Calculated properties

[RPBE] a 4-atom Mo cluster on bare RuAl(110), lowest form found, unreacted with the surface (remark: the same calculation in r2SCAN+rVV10 missed its lab check): Eb = [n E_adatom/slab − E_cluster/slab − (n − 1) E_slab]/n = 0.36 eV, energy to remove one atom from the cluster as an isolated adatom = 0.61 eV, energy per atom relative to the bulk metal = 1.04 eV, average binding energy per atom of the supported cluster, free-atom reference (positive = bound) = 4.61 eV, splitting energy into 2-atom + 2-atom adsorbed clusters = 1.22 eV
[RPBE-D3//r2SCAN+rVV10] atomic O adsorbed on bare anatase TiO2(101), coverage 0.86 per nm² (remark: not checked against measurements): binding energy to the surface (negative if bound) = -1.99 eV, adsorption energy relative to ½ O₂ = 0.91 eV
[PBE0-D3(BJ)] gaseous [GaPh3]2: distance from the central Ga to the ligand C atom = 1.946 Å, IAO charge on the central Ga = 0.76 e, q_Bader(Ga), central atom = 1.32 e, spacing between the two central atoms = 3.821 Å
[r2SCAN] amorphous 1:3:6 indium-gallium-zinc oxide, In atom (neighbours O at 2.07, 2.07, 2.12, 2.13 and 2.20 Å; nearest metal Zn at 3.18 Å; 5.12 Å from the defect) at an O vacancy (charge +1; the missing O was bonded to 2 Ga and 1 Zn; nearest metals Ga at 1.1 Å, Ga at 2.1 Å, Zn at 2.4 Å, Zn at 3.1 Å and Zn at 3.6 Å) (remark: not checked against measurements; a learned potential made the glass; this method's Ga and In couplings were 30 to 70% too small in two measured radicals; the isotropic part lacks core polarization; this form is never the stable one in HSE06): A_iso(¹¹⁵In) = 31.1 MHz, smallest-magnitude principal value of the ¹¹⁵In hyperfine tensor = 29.0 MHz, ¹¹⁵In hyperfine interaction along the principal axis of second-strongest coupling = 29.8 MHz, largest-magnitude principal value of the ¹¹⁵In hyperfine tensor = 34.5 MHz
[r2SCAN-D4//ωB97X-D3(BJ)] gas-phase dissociative ionization e⁻ + HfCp(NMe2)3 → HfCp(NMe2)2 + NMe2⁺ + 2 e⁻ (remark: not checked against measurements; a ground state's spin is unsure; the ion is taken intact, though it has a lower isomer): thermodynamic threshold energy at 0 K = 12.26 eV
[r2SCAN on r2SCAN+rVV10 geometries] clean Ru(0001) surface, C atom (bonded to H, 2 C and Hf, and to Ru of the surface; one of 5 alike) of intact adsorbed HfCp2Me2, adsorbate coverage of 0.99 per nm² (remark: at best metastable, as a reacted form is lower): net Bader charge of the carbon atom in the ground state = -0.23 e, Bader charge on core-ionised C, counting the hole's positive charge = -1.23 e, adsorbate's uptake of Bader electrons in response to core ionisation (overstates the charge transfer) = 0.81, range (max − min) of C 1s shifts over like atoms in the initial-state approximation = 0.65 eV
[HSE06 on r2SCAN geometries] amorphous phase of InGaZnO₄ (3 K/ps quench), O atom (of those within 4 Å) whose 1s level changes most at an O vacancy (charge 0) (remark: such values missed their lab check; a learned potential made the glass; some sites may ionize in a larger cell; some sites include a lasting rearrangement of the glass): ¹⁷O NMR quadrupolar coupling magnitude abs(C_Q), averaged over 27 sites = 3.97 MHz, smallest absolute ¹⁷O quadrupole coupling constant C_Q among 27 sites = 1.50 MHz, 27-site maximum of the magnitude of C_Q = eQV_zz/h for O-17 = 5.86 MHz, ¹⁷O C_Q magnitude std. dev. (1σ, 27 sites) = 1.23 MHz, unsigned ¹⁷O QCC (C_Q), avg. of the 3 O(2 Ga, 2 Zn) sites = 2.60 MHz, size of the quadrupole coupling C_Q of ¹⁷O (mean over the 6 sites where it's bonded to 1 In, 1 Ga and 1 Zn) = 4.55 MHz
[transition-state theory on r2SCAN+rVV10] a-Si₃N₄ (NH₂ areal density = 4.3 nm⁻², NH areal density = 4.3 nm⁻²), etch step (*N)Si(OH)3 + H2O(g) → *NH + Si(OH)4(g) (H2O breaking the last Si-N back bond; once the site has reacted with 2 H2O), reaction site: Si, initial bonds to O: 1.62, 1.64 and 1.64 Å, to N: 1.75 Å, bond broken: 1.75 Å, cell area: 1.16 nm² (remark: this method missed its lab check on barriers; its edge-sharing tetrahedra may be unusually reactive; one patch of a glass that a learned potential made; one site of one small amorphous model; the surface is metastable, as it has a lower form): log10 reaction rate (s⁻¹ per free site, from gas, 1 Torr, 25 °C) = -15.7, log10 reaction rate (s⁻¹ per free site, from gas, 1 Torr, 250 °C) = -8.1, log10 reaction rate (s⁻¹ per free site, from gas, 1 Torr, 600 °C) = -3.9, log10 of the rate constant in s⁻¹ for passage from the adsorbed state through the TS at 25 °C = -13.1, log10 of the rate constant in s⁻¹ for passage from the adsorbed state through the TS at 250 °C = -2.4, log10 of the rate constant in s⁻¹ for passage from the adsorbed state through the TS at 600 °C = 3.4
[r2SCAN] silicon (Si) in Fd-3m, Fe_i at the interstitial-type Frank partial, Burgers vector 1/3⟨111⟩, line along ⟨110⟩, fault plane (111), core structure: 5/7 ring, with every atom fourfold, one defect per 15.4 Å of line (remark: this method missed its lab check; an electronic state is unsure): defect–dislocation binding energy for q = +1, positive for attraction = 0.63 eV, defect–dislocation binding energy for q = 0, positive for attraction = 0.53 eV
[r2SCAN] C54 titanium disilicide in Fddd, As replacing Si (As(Si)) (remark: not checked against measurements): V_rel = 2.4 Å³, strain derivative of the formation energy under tensile biaxial strain in the (001) plane = -47 meV/%, strain coefficient of the formation energy for uniaxial stress along [100], tension positive = -22 meV/%
[r2SCAN-D4//ωB97X-D3(BJ)] vapor-phase Zn(NH₂) splitting into one zinc atom and NH₂ (remark: not checked against measurements): D_0 = 1.13 eV
[r2SCAN+rVV10] H₂Se adsorbate on non-crystalline SiO₂ with an areal density of 4.1 OH groups per nm², intact molecule, surface coverage 0.69 nm^-2 (remark: one small patch, and a learned potential made the glass; the surface is metastable, as it has a lower form): surface deformation energy = 0.02 eV, adsorbate deformation energy = 0.00 eV, adsorbate-slab interaction energy, excluding deformation energies = -0.52 eV, nonlocal dispersion contribution to the adsorption energy = -0.15 eV, ΔZPVE upon adsorption = 0.06 eV, maximum adsorbate vibrational wavenumber (harmonic approximation) = 2447 cm^-1
[RPBE on r2SCAN+rVV10 geometries] one Ti atom on free-standing monolayer 1H-WS2 with two neighbouring empty S columns (remark: the same calculation in r2SCAN+rVV10 missed its lab check): E_ads at the most favorable site, referenced to the isolated atom, positive for binding = 4.70 eV, transition-state energy for penetration relative to the free atom = -1.65 eV, energy of the lowest-energy site referenced to the adatom on the pristine sheet = -3.16 eV, ETS for penetration vs. adatom on the pristine sheet = -0.11 eV
[HSE06 + transition-state theory with r2SCAN prefactors] vacant O site in amorphous In–Ga–Zn oxide (In:Ga:Zn = 2:1:2), model 3 (161 atoms/cell) (remark: a learned potential made the glass; not checked against measurements): log₁₀(D / cm² s⁻¹) in charge state +2 at 100 °C = -20.0, log₁₀(D / cm² s⁻¹) in charge state +2 at 200 °C = -16.1, log₁₀(D / cm² s⁻¹) in charge state +2 at 300 °C = -13.6, log₁₀(D / cm² s⁻¹) in charge state +2 at 400 °C = -11.9
[HSE06 ΔSCF] amorphous HfO₂ film on amorphous InGaZn₄O₇, Hf atom (bonded to 8 O at 2.03 to 2.75 Å; 3.7 Å into the amorphous HfO2 from the interface) in a stack (remark: atoms' shifts narrowly missed their lab check; one small model of the interface; the frozen core made Hf's shifts 21% too large in test molecules): core-level shift (CLS) of Hf 4f from its mean binding energy at interior sites of the amorphous HfO₂ = 0.36 eV
[r2SCAN+rVV10] one Rh atom on free-standing monolayer 1T-PtS2 with one S vacancy in the upper face, at the transition state for passing through: atom height above the monolayer mid-plane = 0.21 Å, atoms-in-molecules (AIM) charge on Rh = 0.37 e, Hirshfeld magnetic moment of Rh = 0.01 μ_B, total magnetic moment = 1 μ_B, r_min(Rh–S) = 2.21 Å, r_min(Rh–Pt) = 2.48 Å